Computed values

r²SCAN+rVV10 run on Nb3WSe8(0001) slab (P63/mmc, hexagonal) finished: E_vac − EF = 5.74 eV